According to HSE, Mg2Ir5SiB2 [P4/mbm, tetragonal] (r2SCAN structure) has a specific Sharvin conductance, (001) plane of 0.373 ×10¹⁵ S/m², a specific Sharvin conductance, (100) plane of 0.215 ×10¹⁵ S/m², a specific Sharvin conductance, (110) plane of 0.209 ×10¹⁵ S/m², a specific Sharvin conductance, (101) plane of 0.364 ×10¹⁵ S/m² and a specific Sharvin conductance, (111) plane of 0.356 ×10¹⁵ S/m². According to HSE06 on r2SCAN geometries, an O atom (bonded to 2 In and 2 Zn; 3.37 Å from the defect) at interstitial H (charge +1; as a hydroxyl; nearest metals Zn at 2.5 Å, In at 2.6 Å, In at 2.6 Å, Zn at 2.6 Å and Zn at 2.9 Å) in amorphous In-Zn mixed oxide with a molar In-to-Zn ratio of 1:1 (remark: such values missed their lab check; a learned potential made the glass; includes a lasting rearrangement of the glass) has an oxygen-17 quadrupolar coupling C_Q of 1.55 MHz. According to scalar-relativistic r2SCAN, a neutral Rh atom interacting with a neutral Os atom in vacuum (lowest electronic state found, relative to the separate atoms) (remark: not checked against measurements; lacks spin-orbit coupling, which matters here) has an E_int at R = 1.1 Å of 142.9 eV, an E_int at R = 1.2 Å of 85.06 eV, an E_int at R = 1.3 Å of 49.67 eV, an E_int at R = 1.4 Å of 28.07 eV, an E_int at R = 1.5 Å of 15.02 eV and an E_int at R = 1.6 Å of 7.266 eV. According to GGA-PBEsol, the F interstitial in Au [Fm-3m, cubic] (in the lowest form on its migration path) (remark: this method missed its lab check) has a diagonal component of the isotropic elastic dipole tensor, P11 = P22 = P33 (positive for lattice expansion) of 19.5 eV. At the RPBE//rev-vdW-DF2 level, the (102) surface of NiSi [Pnma] (outer planes as cut: Ni/Si/Ni/Si2 at depths of 0.0/0.5/0.6/0.9 Å, axes: 5.2 × 3.4 × 5.6 Å) (remark: not checked against measurements) shows a γ_surf of 1.69 J/m^2. At the HSE level, a Cl–vacancy defect pair (Cl_O–V_O) in α-Al2O3 [R-3c, rhombohedral] (in its lowest form at each charge) (remark: the supercell may bias an open shell's anisotropy; not checked against measurements) shows a hydrostatic strain-induced shift in formation energy for charge state q = 0 at ΔV/V = -1.5% of 333 meV, a hydrostatic strain-induced shift in formation energy for charge state q = 0 at ΔV/V = +1.5% of -336 meV, a change in defect formation energy at -2% biaxial strain in the (001) plane for charge state 0 of 628 meV, a change in defect formation energy at +2% biaxial strain in the (001) plane for charge state 0 of -736 meV, a change in defect formation energy at -1% strain under uniaxial stress along [100] for charge state 0, most favorable orientation of 78 meV and a change in defect formation energy at +1% strain under uniaxial stress along [100] for charge state 0, most favorable orientation of -152 meV. At the r2SCAN + T-matrix and Boltzmann transport level, N-site Cl in 2H-AlN (neutral, Cl relaxed off the site, 1e20 defects/cm³, averaged over directions) (remark: this method missed its lab check; the change in the bonds probably reaches beyond the atoms calculated) shows a lattice thermal conductivity κL at 300 K in the mass-only approximation for defect scattering of 271 W/(m K) and a phonon thermal conductivity at 300 K with defect-induced force-constant changes but no mass difference of 102 W/(m K). According to r2SCAN+rVV10, the reaction Ru(tmm)(CO)3 → Ru(tmm)(CO)2* + CO (Ru(tmm)(CO)3 = tricarbonyl(trimethylenemethane)ruthenium) at a full inhibitor layer of HCOOH (bound by HCOOH + NH2* → CHO2* + NH3; 4.3 per nm²) on amorphous Si3N4 with 4.3 NH2 and 4.3 NH per 100 Å² of surface (1.16 nm² cell) (remark: not checked against measurements; an unconfirmed saddle; its edge-sharing tetrahedra may be unusually reactive; one patch of a glass that a learned potential made; the slab has a lower form) has a transition-state energy referenced to the reactants at infinite separation of 1.16 eV, a reaction barrier from the adsorbed state of 1.79 eV and an ETS(inhibited) − ETS(uninhibited), each at its best site of 0.24 eV. At the HSE06+rVV10 on r2SCAN+rVV10 geometries level, one Na atom on free-standing monolayer h-BN with a divacancy (where it lands, in a periodic sheet of 70 atoms) shows an E_HOMO − E_vac (atom side) of -5.58 eV and a lowest unoccupied molecular orbital (LUMO) energy with respect to the vacuum on the atom's side of the sheet of -3.01 eV. At the ωB97M-V//ωB97X-D3(BJ) level, electron-impact ion-pair formation from gas-phase Ru(CO)2(N2) producing Ru(CO)2⁻ and N2⁺ (remark: not checked against measurements; unsure, as CCSD(T) disagrees) shows a reaction threshold energy from thermochemistry at 0 K of 15.55 eV. According to RPBE + a wind-force scattering model, the jump of one matrix silicon atom into an adjacent vacant silicon site in Mo5Si3 [I4/mcm, tetragonal] (3.79 Å jump with fractional vector -0.17, -0.33, 0.25, from the 8h Si site to the 4a Si site) (remark: the same calculation in r2SCAN missed its lab check; its sign is often wrong in transition metals) has a wind effective charge–resistivity product K for current along the hop direction (negative if the atom is pushed with the electrons) of 118 uOhm cm. At the LDA level, wurtzite ZnO with Be on 41.7% of the cation sites (stress-free, one quasi-random Zn28Be20O48 cell, single domain) (remark: not checked against measurements) shows an elastic tensor component C11 of 275 GPa, an elastic tensor component C12 of 136 GPa, an elastic tensor component C13 of 123 GPa, an elastic tensor component C33 of 299 GPa and an elastic tensor component C44 of 62 GPa. At the GGA-PBEsol level, rutile TiO2 with 1 Be for Ti and 1 O vacancy in 8 formula units (lowest arrangement found, stress-free, space group P1, the ideal rutile cell's axes a ≤ b) (remark: not checked against measurements) shows a lattice constant a of 4.617 angstrom, a b-axis lattice constant of 4.644 angstrom, a cell length c of 2.923 angstrom, a volume per formula unit of 31.32 Å^3 and a largest absolute difference between a cell angle and 90° of 1.9 deg. At the HSE06 on r2SCAN geometries level, an O atom (bonded to 2 Ga and 2 Zn at 1.85 to 2.13 Å) in a-InGaZnO4 (cooling rate 3 K/ps) (defect-free, quenched sample 5) (remark: such values missed their lab check; a learned potential made the glass) shows an oxygen-17 quadrupolar coupling C_Q of -3.61 MHz. At the rev-vdW-DF2//r2SCAN+rVV10 level, the reaction SiCl4(g) → SiCl3* + Cl* (dissociative adsorption) at neighbouring atoms of two dimers in one row (bare Ge and bare Ge) on otherwise H-covered Si(001)-2×1 (2.36 nm² cell) (remark: not checked against measurements) shows a ΔE_ads before reaction (negative if bound) of -0.37 eV and a ΔE_rxn from the separated reactants to the product of -1.93 eV. According to r2SCAN+rVV10, Al0.67Sc0.33N in the flat-layer P6_3/mmc-type hexagonal structure (planarity imposed), cation sites 18.8% occupied by Ti and 6.25% vacant for charge neutrality (stress-free, one quasi-random Al20Sc16Ti9N48 cell) has an effective coordination number of Al of 4.4, a mean bond length of aluminum atoms of 1.973 angstrom, an effective coordination number of Sc of 4.7, a mean bond length of scandium atoms of 2.112 angstrom, an effective coordination number of Ti of 4.6 and a mean bond length of titanium atoms of 1.981 angstrom.